DFT results

PET-OMat-S (machine-learned potential) predicts that Nb₃W [P4/mmm] (under biaxial strain of +0.8% in the (100) plane) (remark: without LO-TO splitting) has an ω_max(Γ) of 235 cm-1.